We ran r2SCAN+rVV10 on the etch step CF3I(g) → I and CF3, at the surface (CF3I breaking its C-I bond) on single-layer MoS2 with 1 of every 16 top-layer S atoms removed (lateral cell size: 1.40 nm²) (remark: charges from the smooth valence density) and found that its Σq_Bader (gas-derived atoms, products adsorbed) is -0.32 e.
We ran r2SCAN+rVV10 on the etch step (*C)2Si(OH)2 + H2O(g) → (*C)Si(OH)3 + *CH (H2O breaking the Si-C back bond; once the site has reacted with 1 H2O) on 4H-SiC(0001), with one H on each top Si atom (0.98 nm² cell) (remark: on the hexagonally stacked one of this polytype's two terraces; charges from the smooth valence density) and found that its sum of the Bader charges of the atoms from the gas phase at the TS is -0.07 e and its Σq_Bader (gas-derived atoms, products adsorbed) is -0.75 e.
When the etch step CH2F2(g) → CH2F (on 1 As) + F (on 1 Ga) (CH2F2 breaking its C-F bond) on uncovered In0.5Ga0.5As (110) crystal face (lateral cell size: 1.46 nm²) is calculated with r2SCAN+rVV10 (remark: the alloy is an ordered stand-in; charges from the smooth valence density), the sum of the Bader charges of the atoms from the gas phase at the TS is -0.24 e and the Σq_Bader (gas-derived atoms, products adsorbed) is -0.93 e.
When the etch step CF4(g) → CF3 (on 1 O and 1 Zr) + F (on 2 Zr) (CF4 breaking its C-F bond) on clean monoclinic ZrO2(001) surface (lateral cell size: 1.07 nm²) is calculated with r2SCAN+rVV10 (remark: the surface is metastable, as it has a lower form; charges from the smooth valence density), the sum of the Bader charges of the atoms from the gas phase at the TS is -0.18 e and the Σq_Bader (gas-derived atoms, products adsorbed) is -0.25 e.